We ran HSE06 on interstitial nitrogen adjacent to interstitial nitrogen in aluminum nitride (charge -1, spin 1/2, about C1 symmetry, nucleus: Al with 4 N at 1.80 to 1.86 Å, 2.58 Å from the atom with the most spin) and found that its ²⁷Al quadrupolar coupling constant is 5.82 MHz, its η is 0.76, its Voronoi atomic spin population ρ is 0.013 electrons, its integrated s spin density inside the atomic PAW sphere is 0.003 electrons, its net p-electron spin within the atom's projector augmented-wave sphere is 0.004 electrons and its N_d↑ − N_d↓ in the atom's PAW sphere is 0.004 electrons.

We ran DD-PBE0 on HSE06 geometries on Hf on Al's site next to a vacancy of Al in alpha-Al2O3 [R-3c] (charge 0, spin 1, about C1 symmetry, nucleus: Al with 6 O at 1.84 to 1.99 Å, 3.38 Å from the atom with the most spin) and found that its ²⁷Al quadrupolar coupling constant is -2.11 MHz and its Voronoi atomic spin population ρ is -0.004 electrons.